Computed values

HSEsol, of the electrons alone, at long wavelengths predicts that MgZn3S4 (space group P-43m) has a birefringence of 0.000 and a refractive index of 2.204.